Calculated properties

1. La₂PtAu (P2₁/m, monoclinic): r²SCAN La 5d orbital occupancy per atom 2.1, band center ε_5d − EF of occupied La states -2.42 eV, La 4f orbital occupancy per atom 0.2, band center ε_4f − EF of occupied La states -2.39 eV, Pt 5d orbital occupancy per atom 8.9, band center ε_5d − EF of occupied Pt states -3.30 eV
2. K2B4O7 (P-1): r²SCAN K 3p orbital occupancy per atom 6.0, VBM-referenced center of mass of the occupied K 3p partial DOS -11.45 eV, B 2p orbital occupancy per atom 1.1, VBM-referenced center of mass of the occupied B 2p partial DOS -5.07 eV, O 2p orbital occupancy per atom 5.0, VBM-referenced center of mass of the occupied O 2p partial DOS -2.93 eV
3. Ta₂PdGa₃ (P6₃/mmc, hexagonal): r²SCAN Ta 5d orbital occupancy per atom 4.1, band center ε_5d − EF of occupied Ta states -2.08 eV, Pd 4d orbital occupancy per atom 9.2, band center ε_4d − EF of occupied Pd states -4.22 eV, Ga 4s orbital occupancy per atom 0.9, band center ε_4s − EF of occupied Ga states -7.95 eV
4. La3RhIn3Ge2 (P-62m): r²SCAN Ge 4p orbital occupancy per atom 2.8, band center ε_4p − EF of occupied Ge states -2.36 eV
5. Au6Al2Sn (C2/m): r²SCAN Sn 5p orbital occupancy per atom 2.8, band center ε_5p − EF of occupied Sn states -3.86 eV
6. YRuGa (Pnma, orthorhombic): r²SCAN Ga 4p orbital occupancy per atom 2.1, band center ε_4p − EF of occupied Ga states -2.67 eV
7. VMo₂Cr₃ (Cmmm, orthorhombic): r²SCAN V 3d orbital occupancy per atom 3.8, band center ε_3d − EF of occupied V states -1.74 eV, Mo 4d orbital occupancy per atom 5.2, band center ε_4d − EF of occupied Mo states -2.76 eV, Cr 3d orbital occupancy per atom 5.1, band center ε_3d − EF of occupied Cr states -1.99 eV
8. Sc₄ZrZn (P4/mmm, tetragonal): r²SCAN Sc 3d orbital occupancy per atom 1.9, band center ε_3d − EF of occupied Sc states -1.02 eV, Zr 4d orbital occupancy per atom 3.3, band center ε_4d − EF of occupied Zr states -1.09 eV, Zn 3d orbital occupancy per atom 9.9, band center ε_3d − EF of occupied Zn states -7.23 eV
9. TiTa2Al (P4/mmm): r²SCAN Ti 3d orbital occupancy per atom 2.8, band center ε_3d − EF of occupied Ti states -1.55 eV, Ta 5d orbital occupancy per atom 4.1, band center ε_5d − EF of occupied Ta states -1.97 eV, Al 3p orbital occupancy per atom 2.5, band center ε_3p − EF of occupied Al states -2.79 eV
10. Ca₈NiCu₂ (C2/m, monoclinic): r2SCAN+rVV10 Ni 3d orbital occupancy per atom 9.2, band center ε_3d − EF of occupied Ni states -1.67 eV, Cu 3d orbital occupancy per atom 9.9, band center ε_3d − EF of occupied Cu states -3.03 eV
11. TiVGeC (P6₃mc, hexagonal): r²SCAN Ti 3d orbital occupancy per atom 2.9, band center ε_3d − EF of occupied Ti states -2.80 eV, V 3d orbital occupancy per atom 3.9, band center ε_3d − EF of occupied V states -2.62 eV, Ge 4s orbital occupancy per atom 1.5, band center ε_4s − EF of occupied Ge states -8.96 eV
12. Ca₈Au₃As₂ (Cmmm, orthorhombic): r²SCAN Au 5d orbital occupancy per atom 9.8, band center ε_5d − EF of occupied Au states -4.78 eV, As 4s orbital occupancy per atom 1.8, band center ε_4s − EF of occupied As states -10.77 eV, As 4p orbital occupancy per atom 5.0, band center ε_4p − EF of occupied As states -2.69 eV
13. Y₄Mg₃Pt (P4/mmm, tetragonal): r²SCAN Y 4d orbital occupancy per atom 2.4, band center ε_4d − EF of occupied Y states -1.45 eV, Pt 5d orbital occupancy per atom 9.0, band center ε_5d − EF of occupied Pt states -3.41 eV
14. TiPdAuGa (F4̄3m, cubic): r²SCAN Ti 3d orbital occupancy per atom 2.8, band center ε_3d − EF of occupied Ti states -2.23 eV, Pd 4d orbital occupancy per atom 9.3, band center ε_4d − EF of occupied Pd states -3.50 eV, Au 5d orbital occupancy per atom 9.5, band center ε_5d − EF of occupied Au states -5.61 eV
15. Ac2N2Te (C2/c): r²SCAN Te 5s orbital occupancy per atom 1.6, VBM-referenced center of mass of the occupied Te 5s partial DOS -11.05 eV, Te 5p orbital occupancy per atom 4.4, VBM-referenced center of mass of the occupied Te 5p partial DOS -2.65 eV
16. C8H19ClGaN (P-1): r2SCAN+rVV10 N 2p orbital occupancy per atom 3.8, VBM-referenced center of mass of the occupied N 2p partial DOS -4.11 eV, H 1s orbital occupancy per atom 0.7, VBM-referenced center of mass of the occupied H 1s partial DOS -4.55 eV, Ga 4s orbital occupancy per atom 0.9, VBM-referenced center of mass of the occupied Ga 4s partial DOS -5.51 eV
17. YFe3CoB (P6/mmm): r²SCAN Y 4d orbital occupancy per atom 2.2, band center ε_4d − EF of occupied Y states -2.52 eV, Fe 3d orbital occupancy per atom 6.7, band center ε_3d − EF of occupied Fe states -2.63 eV, Co 3d orbital occupancy per atom 7.7, band center ε_3d − EF of occupied Co states -2.72 eV
18. CaMg₂Cu (Cmcm, orthorhombic): r²SCAN Cu 3d orbital occupancy per atom 9.9, band center ε_3d − EF of occupied Cu states -3.07 eV
19. KNb₅O₁₃ (Pbcm, orthorhombic): r²SCAN K 3p orbital occupancy per atom 6.0, VBM-referenced center of mass of the occupied K 3p partial DOS -11.04 eV, Nb 4d orbital occupancy per atom 2.5, VBM-referenced center of mass of the occupied Nb 4d partial DOS -3.56 eV, O 2p orbital occupancy per atom 4.8, VBM-referenced center of mass of the occupied O 2p partial DOS -2.22 eV
20. Tl₂CuI₂F₂ (P1̄, triclinic): r2SCAN+U+rVV10 Tl 6s orbital occupancy per atom 1.9, VBM-referenced center of mass of the occupied Tl 6s partial DOS -3.50 eV, Tl 6p orbital occupancy per atom 0.7, VBM-referenced center of mass of the occupied Tl 6p partial DOS -3.12 eV, Cu 3d orbital occupancy per atom 9.3, VBM-referenced center of mass of the occupied Cu 3d partial DOS -4.10 eV
21. K4TeO5 (I4): r²SCAN O 2p orbital occupancy per atom 5.1, VBM-referenced center of mass of the occupied O 2p partial DOS -1.72 eV
22. Mn₄BiSb₃ (Pmm2, orthorhombic): r²SCAN Mn 3d orbital occupancy per atom 5.5, band center ε_3d − EF of occupied Mn states -3.44 eV, Bi 6s orbital occupancy per atom 1.8, band center ε_6s − EF of occupied Bi states -11.37 eV, Bi 6p orbital occupancy per atom 3.7, band center ε_6p − EF of occupied Bi states -3.08 eV
23. Ba₂Au₄Ga₃Ge (P4̄m2, tetragonal): r²SCAN Ba 5p orbital occupancy per atom 6.0, band center ε_5p − EF of occupied Ba states -13.57 eV, Au 5d orbital occupancy per atom 9.6, band center ε_5d − EF of occupied Au states -4.95 eV, Ga 4s orbital occupancy per atom 1.5, band center ε_4s − EF of occupied Ga states -6.14 eV
24. Ba₂CaAg₆ (P6/mmm, hexagonal): r²SCAN Ba 5p orbital occupancy per atom 6.0, band center ε_5p − EF of occupied Ba states -14.04 eV, Ag 4d orbital occupancy per atom 9.9, band center ε_4d − EF of occupied Ag states -4.90 eV